Calculated properties

## amorphous InGaZnO4 of low density (5.53 g/cm³), In atom (bonded to 6 O; 3.00 Å from the defect) at interstitial H (charge +1; as a hydroxyl; nearest metals Ga at 2.3 Å, Ga at 2.3 Å, Zn at 2.5 Å, In at 2.9 Å and In at 3.0 Å)
HSE06 on r2SCAN geometries results
remark: such values missed their lab check, which had only other elements; a learned potential made the glass; includes a lasting rearrangement of the glass; the sign means little, as η is near 1
¹¹⁵In NQCC (C_Q): 109 MHz